Computed values

We ran PBE+D3(BJ) on magnesite (magnesium carbonate) (remark: doubtful: it includes the strain energy of another functional's geometry) and found that its formation energy per atom is -2.10 eV per atom. As measured, it has a formation enthalpy of -1112.9 kJ/mol, or -2.3069 eV/atom (298 K).